We ran r²SCAN on HSE06 geometries on the Hf–Hf complex (Hf(Ge)–Hf(Ge)) in alpha-quartz germanium dioxide (charge +1, spin 1/2, about C1 symmetry, nucleus: O with 1 Ge at 1.74 Å and 1 Hf at 1.94 Å, 2.54 Å from the atom with the most spin) (remark: a lower, rearranged state exists; in a test radical the isotropic part was over 25% off the all-electron value) and found that its Fermi contact hyperfine coupling a_iso of ¹⁷O is -26.9 MHz and its ¹⁷O anisotropic hfi parameter (A∥ − a)/2 is -21.4 MHz.
We ran PBEsol on HSE06 geometries on the vacancy–La complex (V(O)–La(Zr)) in monoclinic zirconia (charge -2, spin 1/2, on the O site with 3 Zr at a mean 2.09 Å, about C1 symmetry, nucleus: O with 3 Zr at 2.06 to 2.14 Å, 3.72 Å from the atom with the most spin) and found that its Fermi contact hyperfine coupling a_iso of ¹⁷O is -12.7 MHz, its ¹⁷O anisotropic hfi parameter (A∥ − a)/2 is -2.64 MHz, its ¹⁷O quadrupole coupling constant is 0.62 MHz and its site spin magnetisation (Voronoi-cell integration) is 0.045 electrons.
We ran DD-PBE0 on HSE06 geometries on Hf on Si's site next to N on O's site in alpha-quartz SiO2 in P3221 (charge +2, spin 1/2, about C1 symmetry, nucleus: O with 1 N at 1.32 Å and 1 Si at 1.74 Å, 1.32 Å from the atom with the most spin) and found that its Fermi contact hyperfine coupling a_iso of ¹⁷O is -43.8 MHz, its ¹⁷O anisotropic hfi parameter (A∥ − a)/2 is -52.3 MHz, its ¹⁷O quadrupole coupling constant is -13.1 MHz and its site spin magnetisation (Voronoi-cell integration) is 0.277 electrons.
When Ge on Y's site next to a vacancy of O in cubic Y2O3 in Ia-3 (charge -2, spin 1/2, on the Y site with 6 O at a mean 2.28 Å, about C1 symmetry, nucleus: O with 3 Y at 2.11 to 2.19 Å, 3.3 Å from the atom with the most spin) is calculated with PBEsol on HSE06 geometries, the Fermi contact hyperfine coupling a_iso of ¹⁷O is -9.13 MHz, the ¹⁷O anisotropic hfi parameter (A∥ − a)/2 is -2.79 MHz, the ¹⁷O quadrupole coupling constant is 1.17 MHz and the site spin magnetisation (Voronoi-cell integration) is 0.027 electrons.
We ran DD-PBE0 on HSE06 geometries on a substitutional Sc impurity at the Hf site in HfO₂ (hafnium oxide) in Pca2₁, orthorhombic (charge +1, spin 1, about C1 symmetry, nucleus: O with 3 Hf at 2.06 to 2.16 Å, 2.67 Å from the atom with the most spin) (remark: a lower, rearranged state exists; the electron may be partly the host's own) and found that its Fermi contact hyperfine coupling a_iso of ¹⁷O is -2.47 MHz, its ¹⁷O anisotropic hfi parameter (A∥ − a)/2 is -4.01 MHz, its ¹⁷O quadrupole coupling constant is 1.00 MHz and its site spin magnetisation (Voronoi-cell integration) is 0.045 electrons.
We ran PBEsol on HSE06 geometries on a substitutional Mn impurity at the Ti site in anatase titanium dioxide (charge +1, spin 2, about Cs symmetry, nucleus: O with 1 Mn at 1.88 Å and 2 Ti at 1.95 to 2.02 Å, 1.88 Å from the atom with the most spin, mean of 2 alike) (remark: a lower, rearranged state exists; a state with opposed spins is lower; the ground state is unsure; not a gapped ground state in this method) and found that its Fermi contact hyperfine coupling a_iso of ¹⁷O is -2.13 MHz, its ¹⁷O anisotropic hfi parameter (A∥ − a)/2 is -4.64 MHz, its ¹⁷O quadrupole coupling constant is -2.76 MHz and its site spin magnetisation (Voronoi-cell integration) is 0.138 electrons.
When Na on Al's site in alpha-Al2O3 in R-3c (charge 0, spin 1, about C1 symmetry, nucleus: O with 4 Al at 1.87 to 2.03 Å, 2.18 Å from the atom with the most spin) is calculated with PBEsol on HSE06 geometries, the Fermi contact hyperfine coupling a_iso of ¹⁷O is -16.2 MHz, the ¹⁷O anisotropic hfi parameter (A∥ − a)/2 is -20.2 MHz, the ¹⁷O quadrupole coupling constant is -4.03 MHz and the site spin magnetisation (Voronoi-cell integration) is 0.251 electrons.
When a substitutional Sc impurity at the Hf site in zircon-type hafnium silicate (charge +1, spin 1, about C1 symmetry, nucleus: O with 1 Si at 1.71 Å, 1 Sc at 2.29 Å and 1 Hf at 2.40 Å, with the most spin) is calculated with HSE06 (remark: a lower, rearranged state exists), the Fermi contact hyperfine coupling a_iso of ¹⁷O is -23.7 MHz, the ¹⁷O anisotropic hfi parameter (A∥ − a)/2 is -59.9 MHz, the ¹⁷O quadrupole coupling constant is -13.0 MHz, the η is 0.43, the site spin magnetisation (Voronoi-cell integration) is 0.791 electrons and the s-projected spin magnetization within the atom's PAW sphere is 0.012 electrons.
When the Sc–F complex (Sc(Mg)–F(O)) in MgO (magnesium oxide) in Fm3̄m, cubic (charge +1, spin 1/2, about C2v symmetry, nucleus: O with 5 Mg at 2.10 to 2.17 Å and 1 Sc at 2.12 Å, 2.12 Å from the atom with the most spin, mean of 2 alike) is calculated with r²SCAN on HSE06 geometries (remark: in a test radical the isotropic part was over 25% off the all-electron value), the Fermi contact hyperfine coupling a_iso of ¹⁷O is 1.36 MHz and the ¹⁷O anisotropic hfi parameter (A∥ − a)/2 is -0.41 MHz.
When a substitutional Au impurity at the Ga site in beta-gallium oxide in C2/m, monoclinic (charge -1, spin 1/2, on the Ga site with 6 O at a mean 2.00 Å, about C1 symmetry, nucleus: O with 2 Ga at 1.81 to 1.91 Å and 1 Au at 2.15 Å, 2.15 Å from the atom with the most spin) is calculated with HSE06, the Fermi contact hyperfine coupling a_iso of ¹⁷O is -66.5 MHz, the ¹⁷O anisotropic hfi parameter (A∥ − a)/2 is -21.4 MHz, the ¹⁷O quadrupole coupling constant is 5.38 MHz, the η is 0.35, the site spin magnetisation (Voronoi-cell integration) is 0.125 electrons and the s-projected spin magnetization within the atom's PAW sphere is 0.008 electrons.
We ran HSE06 on the N–Al complex (N(O)–Al(Hf)) in ordered Hf₀.₅Zr₀.₅O₂ in Pc, monoclinic (polar orthorhombic phase, Hf and Zr in alternate (001) planes, charge -1, spin 1/2, on the O site with 2 Hf and 1 Zr at a mean 2.11 Å, about C1 symmetry, nucleus: O with 2 Zr at 2.04 to 2.14 Å and 1 Hf at 2.13 Å, 2.89 Å from the atom with the most spin) (remark: this charge is never the stable one) and found that its Fermi contact hyperfine coupling a_iso of ¹⁷O is -7.74 MHz, its ¹⁷O anisotropic hfi parameter (A∥ − a)/2 is -3.26 MHz, its ¹⁷O quadrupole coupling constant is 1.78 MHz, its η is 0.87, its site spin magnetisation (Voronoi-cell integration) is 0.018 electrons and its s-projected spin magnetization within the atom's PAW sphere is 0.001 electrons.
When a substitutional Cr impurity at the Sn site in rutile tin dioxide in P4₂/mnm, tetragonal (charge -1, spin 3/2, about D2h symmetry, nucleus: O with 3 Sn at 2.06 Å, 3.81 Å from the atom with the most spin, mean of 4 alike) is calculated with r²SCAN on HSE06 geometries (remark: in a test radical the isotropic part was over 25% off the all-electron value), the Fermi contact hyperfine coupling a_iso of ¹⁷O is -1.43 MHz and the ¹⁷O anisotropic hfi parameter (A∥ − a)/2 is -0.21 MHz.
When a substitutional Sb impurity at the La site in A-type lanthanum oxide (charge -1, spin 1/2, about Cs symmetry, nucleus: O with 1 Sb at 2.16 Å and 3 La at 2.34 to 2.48 Å, 2.16 Å from the atom with the most spin, mean of 2 alike) is calculated with r²SCAN on HSE06 geometries (remark: this charge is never the stable one; in a test radical the isotropic part was over 25% off the all-electron value), the Fermi contact hyperfine coupling a_iso of ¹⁷O is -30.7 MHz and the ¹⁷O anisotropic hfi parameter (A∥ − a)/2 is -12.7 MHz.